DFT results

When aqueous [NiBr2(H2O)4] (octahedral, triplet) is calculated with B3LYP-D4/C-PCM with 12 explicit outer waters, the average nickel–bromine bond length is 2.632 Å, the ⟨r(Ni–OH2)⟩ is 2.110 Å, the total number of HBs donated to the outer solvating waters is 8 and the number of HOH···solute hydrogen bonds from the outer waters is 8.